Simulation summary

When Li8Ag4BiSb3 (P-43m) is calculated with PBEsol (remark: doubtful: the cell and its end members may not have kept one structure), the E_mix (ref. Li2AgBi and Li2AgSb, both F-43m) is 1.564 meV/atom.